Formula, Symmetry, Case, Method, Remark, Result
L12 AuCu3, "Pm-3m, no. 221", "Rh-on-Cu substitution, doped with 8.33% rhodium", PBEsol+DMFT, -, max. long-lived d moment (PM state) 0.059 μB; largest instantaneous d-shell magnetic moment 1.101 μB
Cs2InCrI6, Fm-3m, -, PBEsol+DMFT, not the ground state, max. long-lived d moment (PM state) 3.716 μB; largest instantaneous d-shell magnetic moment 3.873 μB
(110)-oriented MnFe2CoPt2 surface, "P4mm, no. 99", t_film = 3.7 Å, PBEsol+DMFT, -, max. long-lived d moment (PM state) 3.841 μB; largest instantaneous d-shell magnetic moment 3.946 μB
orthorhombic Ca3Mn2O7, "Cmc2_1, no. 36", -, PBEsol+DMFT, not the ground state, max. long-lived d moment (PM state) 2.919 μB; largest instantaneous d-shell magnetic moment 3.128 μB
LaFe, "P6_3/mmc, no. 194", "neutral vacant Fe site (site 1 of 2), supercell of 32 atoms", PBEsol+DMFT, -, max. long-lived d moment (PM state) 1.132 μB; largest instantaneous d-shell magnetic moment 2.091 μB
MnAsS4, -, "neutral antisite S on the As sublattice in a sheet, supercell of 36 atoms", PBEsol+DMFT, -, max. long-lived d moment (PM state) 2.444 μB; largest instantaneous d-shell magnetic moment 2.830 μB
Cu2MnSbS4, "I-42m, no. 121", "neutral vacant Mn site, supercell of 32 atoms", PBEsol+DMFT, -, max. long-lived d moment (PM state) 4.457 μB; largest instantaneous d-shell magnetic moment 4.506 μB
O1-NiO2, P-3m1, -, PBEsol+DMFT, -, max. long-lived d moment (PM state) 0.000 μB; largest instantaneous d-shell magnetic moment 1.195 μB
PtAuAgZn, "P4mm, no. 99", "Ni-on-Pt substitution, site fraction 1/8", PBEsol+DMFT, -, max. long-lived d moment (PM state) 0.136 μB; largest instantaneous d-shell magnetic moment 0.962 μB
MnNiSe2, P-3m1, "(10-10) surface, 12.6 Å film", PBEsol+DMFT, -, max. long-lived d moment (PM state) 4.242 μB; largest instantaneous d-shell magnetic moment 4.314 μB
NbIr8, I4/mmm, -, PBEsol+DMFT, -, max. long-lived d moment (PM state) 0.037 μB; largest instantaneous d-shell magnetic moment 1.689 μB; mass enhancement factor 1.003
AgMn2AsTe4, "I-42m, no. 121", -, PBEsol+DMFT, not the ground state, max. long-lived d moment (PM state) 4.738 μB; largest instantaneous d-shell magnetic moment 4.767 μB
TaMo4CN4, "P3m1, no. 156", "Cr-on-Mo substitution (site 1 of 4), doped with 25% chromium", PBEsol+DMFT, -, max. long-lived d moment (PM state) 1.224 μB; largest instantaneous d-shell magnetic moment 2.252 μB
Fe3Ga, Pm-3n, "Si substituting for Ga, 1 in 8", PBEsol+DMFT, -, max. long-lived d moment (PM state) 1.510 μB; largest instantaneous d-shell magnetic moment 2.211 μB
LaPdGeN, "P4/nmm, no. 129", -, PBEsol+DMFT, -, max. long-lived d moment (PM state) 0.023 μB; largest instantaneous d-shell magnetic moment 0.737 μB; mass enhancement factor 1.012
Ni3Ag5Au4In4, "P-43m, no. 215", -, PBEsol+DMFT, -, max. long-lived d moment (PM state) 0.121 μB; largest instantaneous d-shell magnetic moment 0.961 μB; mass enhancement factor 1.333
CrAl8, I4/mmm, "(001) surface, 3.9 Å film", PBEsol+DMFT, -, max. long-lived d moment (PM state) 3.962 μB; largest instantaneous d-shell magnetic moment 4.104 μB
Cr4Fe, I4/m, -, PBEsol+DMFT, -, max. long-lived d moment (PM state) 0.959 μB; largest instantaneous d-shell magnetic moment 1.995 μB; mass enhancement factor 1.694
L12 TiAl3, Pm-3m, "Ru substituting for Ti, 25% Ru", PBEsol+DMFT, -, max. long-lived d moment (PM state) 0.218 μB; largest instantaneous d-shell magnetic moment 1.674 μB
MnCo4Al5, "P4/mmm, no. 123", -, PBEsol+DMFT, -, max. long-lived d moment (PM state) 1.988 μB; largest instantaneous d-shell magnetic moment 2.588 μB
Nb4MoGe3, "C2/c, no. 15", "neutral antisite Ge on the Mo sublattice, supercell of 32 atoms", PBEsol+DMFT, -, max. long-lived d moment (PM state) 0.105 μB; largest instantaneous d-shell magnetic moment 1.758 μB
C40 CrSi2, P6222, "Br substituting for Si, 1 in 18", PBEsol+DMFT, -, max. long-lived d moment (PM state) 0.338 μB; largest instantaneous d-shell magnetic moment 1.923 μB
CrFe4Rh, "F-43m, no. 216", -, PBEsol+DMFT, -, max. long-lived d moment (PM state) 1.431 μB; largest instantaneous d-shell magnetic moment 2.636 μB
(10-10)-oriented Hf2VN3 surface, "P-3m1, no. 164", t_film = 5.4 Å, PBEsol+DMFT, -, max. long-lived d moment (PM state) 0.123 μB; largest instantaneous d-shell magnetic moment 1.676 μB
rutile IrO2, -, "Nb-on-Ir substitution, site fraction 1/8", PBEsol+DMFT, -, max. long-lived d moment (PM state) 0.000 μB; largest instantaneous d-shell magnetic moment 1.361 μB
WMnFeAl, F-43m, "(110) surface, 4.1 Å film", PBEsol+DMFT, -, max. long-lived d moment (PM state) 1.644 μB; largest instantaneous d-shell magnetic moment 2.471 μB; mass enhancement factor 2.566
ZnCrAlS4, Imma, "Ga substituting for Al, 1 in 4", PBEsol+DMFT, -, max. long-lived d moment (PM state) 3.130 μB; largest instantaneous d-shell magnetic moment 3.333 μB
LiMn3S4F2, "P-3m1, no. 164", -, PBEsol+DMFT, -, max. long-lived d moment (PM state) 4.641 μB; largest instantaneous d-shell magnetic moment 4.678 μB
TiFeP, Pnma, "(001) surface, 10.1 Å film", PBEsol+DMFT, -, max. long-lived d moment (PM state) 1.147 μB; largest instantaneous d-shell magnetic moment 1.986 μB; mass enhancement factor 2.018
Ag3CuF8, "R-3m, no. 166", -, PBEsol+DMFT, -, max. long-lived d moment (PM state) 0.788 μB; largest instantaneous d-shell magnetic moment 0.971 μB
LaRhSn, "P31m, no. 157", "Bi-on-Sn substitution, site fraction 1/9", PBEsol+DMFT, -, max. long-lived d moment (PM state) 0.056 μB; largest instantaneous d-shell magnetic moment 1.179 μB
VNi2Si3, P-4m2, "neutral Si-on-V antisite, 24-atom cell", PBEsol+DMFT, -, max. long-lived d moment (PM state) 0.822 μB; largest instantaneous d-shell magnetic moment 2.057 μB